First-principles data

With HISS, we obtain for interstitial O near the interface of amorphous Al2O3 on bixbyite In2O3(001) (2.7 Å into the amorphous Al2O3 from interface 2, bonded to 1 Al + 1 In + 1 O at charge +2, bonded to 2 Al + 2 In at charge -2) (remark: one site in one model; a metastable level in HSE06; its depth differs with its charge; the same calculation in HSE06 missed its lab check) a position of the +1/0 defect level above the bixbyite In2O3 valence band maximum of 1.50 eV.